## YCuSn (space group P63mc, No. 186)
SevenNet-l3i5 (machine-learned potential) results
ΔHf: -0.62 eV/atom

## BeHg6Se5Te2 (space group R3m, No. 160)
r²SCAN results
ΔHf: -0.27 eV/atom

## ordered Sr2Sb0.5As0.5 (space group Cmcm, No. 63)
MACE-MPA-0 (machine-learned potential) results
ΔHf: -0.83 eV/atom

## CuIn3P2Te2 (space group P-4m2, No. 115)
r²SCAN results
ΔHf: -0.36 eV/atom

## ZrFe4Au (space group F-43m, No. 216)
MACE-MPA-0 (machine-learned potential) results
ΔHf: -0.17 eV/atom

## VN (space group P-62m, No. 189)
RPA@PBEsol results
remark: doubtful: it includes the strain energy of another functional's geometry
ΔHf: -0.96 eV/atom
observed: VN (Fm-3m): formation enthalpy -217.2 kJ/mol (298 K)

## ordered BeS0.2Te0.8 (space group R3m, No. 160)
PBEsol results
ΔHf: -0.44 eV/atom

## CaB2SiS6 (space group P1, No. 1)
vdW-DF3-opt1 results
ΔHf: -0.96 eV/atom

## Ti4Ir (space group I4/m, No. 87)
PBEsol results
ΔHf: -0.44 eV/atom

## ScHfAu4 (space group P4/mmm, No. 123)
r²SCAN results
ΔHf: -0.76 eV/atom

## dolomite-type CdMgC2O6
MACE-MPA-0+D3(BJ) (machine-learned potential) results
ΔHf: -1.91 eV/atom

## KNa2Sc3Se6 (space group Cm, No. 8)
r²SCAN results
ΔHf: -1.83 eV/atom

## MgAs2 (space group P21/m, No. 11)
LDA results
remark: doubtful: it includes the strain energy of another functional's geometry
ΔHf: -0.18 eV/atom

## LuTiGa (space group P4/nmm, No. 129)
PBEsol results
ΔHf: -0.43 eV/atom

## CoNiSn4 (space group P4/mmm, No. 123)
LDA results
ΔHf: -0.09 eV/atom

## Hf3S3Se2Te (space group P3m1, No. 156)
r²SCAN+rVV10 results
ΔHf: -1.61 eV/atom